Computed values

* AgAu2InSn (P3m1), (10-10) in-plane biaxial strain of -2.4%: PET-OMat-S (machine-learned potential) volume 22.6 Å³ per atom